Compound  Space group  Method  DOS within ~0.2 eV of EF [states/eV per atom]  ⟨vF⟩ [10⁵ m/s]
Sc₃Zr  P6̄m2  r²SCAN+SOC  1.826  2.064